DFT results

Formula  System  Theory  Remark  b(⁹¹Zr) (axial hf coupling, A∥ = a + 2b) [MHz]
monoclinic ZrO₂  Ge–F defect pair (Ge_{Zr}–Fᵢ), charge 0, spin 1/2, about C1 symmetry, nucleus: Zr with 8 O at 2.05 to 2.38 Å, 2.23 Å from the atom with the most spin  hybrid DFT (HSE06)  a lower, rearranged state exists; the isotropic part lacks core polarization  0.41